Ag1 Pd2 Ti2, slab model of the (100) surface, thickness: approx. 15 Å, indexing: ordered cell, substitution: Ni for outermost Pd by PBEsol+DMFT -> largest long-lived d-shell local moment in the paramagnetic state 0.589 Bohr magnetons, largest instantaneous d-shell magnetic moment 1.754 Bohr magnetons, ratio of the quasiparticle effective mass to the band mass 1.347
Ta2MoOs (Fm-3m) by PBEsol+DMFT -> largest long-lived d-shell local moment in the paramagnetic state 0.000 Bohr magnetons, largest instantaneous d-shell magnetic moment 1.658 Bohr magnetons, ratio of the quasiparticle effective mass to the band mass 1.027
Hf2ZrV2Se10 (C2/m), P substituting for Se (next to 2 Hf and 1 V), 5% P by PBEsol+DMFT -> largest long-lived d-shell local moment in the paramagnetic state 1.246 Bohr magnetons, largest instantaneous d-shell magnetic moment 2.073 Bohr magnetons
tetragonal Cr1 Ir2 Rh1 (#139), (100) surface plane, 3.8 Å thick film by PBEsol+DMFT -> largest long-lived d-shell local moment in the paramagnetic state 0.638 Bohr magnetons, largest instantaneous d-shell magnetic moment 2.124 Bohr magnetons, ratio of the quasiparticle effective mass to the band mass 1.280
Na4AuCoO5 (Cmcm), neutral O vacancy (3-fold site), 44-atom cell by PBEsol+DMFT -> largest long-lived d-shell local moment in the paramagnetic state 3.681 Bohr magnetons, largest instantaneous d-shell magnetic moment 3.718 Bohr magnetons
triclinic Bi2 Mn1 S4 (#2), antimony replacing manganese (Sb(Mn)) (site 2 of 2), substituted fraction x = 1/4 by PBEsol+DMFT (remark: not the ground state) -> largest long-lived d-shell local moment in the paramagnetic state 4.778 Bohr magnetons, largest instantaneous d-shell magnetic moment 4.802 Bohr magnetons
VW4CN4 (P3m1), F substituting for N (site 4 of 4), 1 in 16 by PBEsol+DMFT -> largest long-lived d-shell local moment in the paramagnetic state 0.144 Bohr magnetons, largest instantaneous d-shell magnetic moment 1.718 Bohr magnetons
tetragonal Cr1 Hf1 N1 (#129), manganese replacing chromium (Mn(Cr)), substituted fraction x = 1/8 by PBEsol+DMFT -> largest long-lived d-shell local moment in the paramagnetic state 0.725 Bohr magnetons, largest instantaneous d-shell magnetic moment 2.221 Bohr magnetons
tetragonal Mn1 Pt2 Sc1 (#139), (100) surface plane, 6.1 Å thick film by PBEsol+DMFT -> largest long-lived d-shell local moment in the paramagnetic state 4.118 Bohr magnetons, largest instantaneous d-shell magnetic moment 4.181 Bohr magnetons
monoclinic Mn1 O4 Pd1 (#14), silver replacing palladium (Ag(Pd)), substituted fraction x = 1/6 by PBEsol+DMFT -> largest long-lived d-shell local moment in the paramagnetic state 2.909 Bohr magnetons, largest instantaneous d-shell magnetic moment 3.120 Bohr magnetons
L12 Fe3Ge, zirconium replacing iron (Zr(Fe)), dopant: Zr, 8.33% by PBEsol+DMFT -> largest long-lived d-shell local moment in the paramagnetic state 2.006 Bohr magnetons, largest instantaneous d-shell magnetic moment 2.416 Bohr magnetons
MnIn2S2Se2 (C2), neutral S vacancy, 35-atom cell by PBEsol+DMFT -> largest long-lived d-shell local moment in the paramagnetic state 4.795 Bohr magnetons, largest instantaneous d-shell magnetic moment 4.817 Bohr magnetons
TiCrAl6 (P4/mmm) by PBEsol+DMFT -> largest long-lived d-shell local moment in the paramagnetic state 1.597 Bohr magnetons, largest instantaneous d-shell magnetic moment 2.451 Bohr magnetons
Fe2Pt (I41/amd), (001) surface, 11.3 Å film by PBEsol+DMFT -> largest long-lived d-shell local moment in the paramagnetic state 2.623 Bohr magnetons, largest instantaneous d-shell magnetic moment 2.836 Bohr magnetons
tetragonal Co1 Ir2 Mo1 (#139) by PBEsol+DMFT -> largest long-lived d-shell local moment in the paramagnetic state 0.590 Bohr magnetons, largest instantaneous d-shell magnetic moment 1.749 Bohr magnetons, ratio of the quasiparticle effective mass to the band mass 1.514
tetragonal Al3 Fe1 Sc12 (#123) by PBEsol+DMFT -> largest long-lived d-shell local moment in the paramagnetic state 1.351 Bohr magnetons, largest instantaneous d-shell magnetic moment 2.225 Bohr magnetons
Cr3Ge (Pm-3n), Pb substituting for Cr, 1 in 24 by PBEsol+DMFT -> largest long-lived d-shell local moment in the paramagnetic state 0.436 Bohr magnetons, largest instantaneous d-shell magnetic moment 2.026 Bohr magnetons
Hf3Si, (111) film, about 7 Å thick, with Nb for the outermost Hf by PBEsol+DMFT -> largest long-lived d-shell local moment in the paramagnetic state 0.174 Bohr magnetons, largest instantaneous d-shell magnetic moment 1.774 Bohr magnetons
FeAs4 (C2/m), (001) surface, 13.9 Å film by PBEsol+DMFT -> largest long-lived d-shell local moment in the paramagnetic state 0.214 Bohr magnetons, largest instantaneous d-shell magnetic moment 1.647 Bohr magnetons, ratio of the quasiparticle effective mass to the band mass 1.200
hexagonal Ge4 Rh6 Zr1 (#187) by PBEsol+DMFT -> largest long-lived d-shell local moment in the paramagnetic state 0.045 Bohr magnetons, largest instantaneous d-shell magnetic moment 1.191 Bohr magnetons
tetragonal Ca1 O4 Ru1 (#80) by PBEsol+DMFT -> largest long-lived d-shell local moment in the paramagnetic state 1.267 Bohr magnetons, largest instantaneous d-shell magnetic moment 1.950 Bohr magnetons
tetragonal Cu1 Ni1 Ti6 (#123) by PBEsol+DMFT -> largest long-lived d-shell local moment in the paramagnetic state 0.181 Bohr magnetons, largest instantaneous d-shell magnetic moment 1.680 Bohr magnetons, ratio of the quasiparticle effective mass to the band mass 1.236
rhombohedral Co2 Fe1 Ni4 (#160), (11-20) surface plane, 3.7 Å thick film by PBEsol+DMFT -> largest long-lived d-shell local moment in the paramagnetic state 2.712 Bohr magnetons, largest instantaneous d-shell magnetic moment 2.875 Bohr magnetons
monoclinic As2 Co1 Rh1 (#11) by PBEsol+DMFT -> largest long-lived d-shell local moment in the paramagnetic state 0.224 Bohr magnetons, largest instantaneous d-shell magnetic moment 1.385 Bohr magnetons, ratio of the quasiparticle effective mass to the band mass 1.315